Calculated properties

the reaction RuCp2* + O* → Ru(cyclo[CCHCHCHCH])(Cp)* + OH* on Ru(0001) precovered with 5.0 O per nm² (surface cell area 1.59 nm²) was studied in harmonic transition-state theory on r2SCAN+rVV10//rev-vdW-DF2 (remark: the same calculation in rev-vdW-DF2 missed its lab check on clean surfaces' barriers; only an estimate, as no saddle converged; may be too fast, as any rise to the separated fragments isn't counted), where its common logarithm of the rate constant of the forward reaction in s⁻¹ per site, at 200 °C and unit coverages equals 4.5, its common logarithm of the rate constant of the forward reaction in s⁻¹ per site, at 300 °C and unit coverages equals 5.9 and its common logarithm of the rate constant of the forward reaction in s⁻¹ per site, at 400 °C and unit coverages equals 6.9.
Within harmonic transition-state theory on optB88-vdW//rev-vdW-DF2, the reaction POF3* → PF2O* + F* on Mo(110) (remark: the same calculation in rev-vdW-DF2 missed its lab check on barriers) is found to have a log10(k$_f$/s⁻¹) at 200 °C of 12.8, a log10(k$_f$/s⁻¹) at 300 °C of 12.8, a log10(k$_f$/s⁻¹) at 400 °C of 12.8, a log10 of the backward rate constant in site⁻¹ s⁻¹ at 300 °C and unit coverages of -0.5 and a common logarithm of the reaction probability per molecule striking the surface from the gas at 300 °C of 0.0.
Within harmonic transition-state theory on r2SCAN+rVV10//rev-vdW-DF2, the reaction RhCl3* + Si* → RhCl2* + SiCl* on the Rh(111) surface (remark: the same calculation in rev-vdW-DF2 missed its lab check on barriers; the barrier may be too low, as DFT didn't follow the whole path; the slab's lower magnetic state isn't used) is found to have a common logarithm of the rate constant of the forward reaction in s⁻¹ per site, at 200 °C and unit coverages of 9.1, a common logarithm of the rate constant of the forward reaction in s⁻¹ per site, at 300 °C and unit coverages of 9.6, a common logarithm of the rate constant of the forward reaction in s⁻¹ per site, at 400 °C and unit coverages of 9.9 and a log10 of the backward rate constant in site⁻¹ s⁻¹ at 300 °C and unit coverages of 6.3.